Computed values

Q: What does r²SCAN+rVV10 give for the reaction O-H* + HfCp(NMe2)3 → O-Hf(C5H5)(NMe2)2* + HNMe2 (HfCp(NMe2)3 = (cyclopentadienyl)tris(dimethylamido)hafnium) at a full inhibitor layer of CF3COOH (bound by CF3COOH + OH* → C2O2F3* + H2O; 4.2 per nm²) on amorphous HfO2 with 6.7 OH per nm² (1.19 nm² cell) (remark: an unconfirmed saddle; one patch of a glass that a learned potential made)?
A: The TS bond length of the reacting H–N pair is 1.10 angstrom, the TS bond length of the reacting Hf–O pair is 3.32 angstrom, the TS bond length of the reacting O–H pair is 1.48 angstrom and the TS bond length of the reacting Hf–N pair is 2.25 angstrom.